Mg$_{2}$Cu in Fddd (uniaxial strain ∥ [010]: +2%) was studied in LDA, where its density of states within about 0.4 eV of the Fermi level equals 0.318 states/eV per atom.

Within LDA, Al$_{3}$B$_{5}$As$_{8}$ in Pm is found to have a density of states within about 0.4 eV of the Fermi level of 0.237 states/eV per atom.

CrTiCN in Pmmm (+3% shear deformation between [010] and [001]) was studied in r2SCAN, where its density of states within about 0.4 eV of the Fermi level equals 0.073 states/eV per atom and its largest spin moment on one atom equals 2.531 μB.

Within PBE+D3(BJ), TaTi3S8 in P-3m1 (on the lattice of TaTi3Se8) is found to have a density of states within about 0.4 eV of the Fermi level of 0.289 states/eV per atom.

Nb$_{5}$O$_{12}$ in C2 was studied in PBE (remark: doubtful: the average over energy may be far from the value at the Fermi level itself, and can even change the other way), where its density of states within about 0.4 eV of the Fermi level equals 0.264 states/eV per atom.

Within PBEsol, Ta7NbC8 in C2/m is found to have a density of states within about 0.4 eV of the Fermi level of 0.318 states/eV per atom.

Co$_{3}$Ni$_{4}$Al$_{4}$ in P3m1 was studied in PBEsol, where its density of states within about 0.4 eV of the Fermi level equals 1.028 states/eV per atom.

Within PBE, MoO$_{2}$ in I4/m is found to have a density of states within about 0.4 eV of the Fermi level of 0.439 states/eV per atom, a spin polarisation near the Fermi level of 68.98 %, a largest spin moment on one atom of 1.797 μB and an energy relative to the rutile structure of 96.39 meV/atom.